Simulation summary

r²SCAN gives InAlN2 (Pna21) a K_0 of 174 GPa.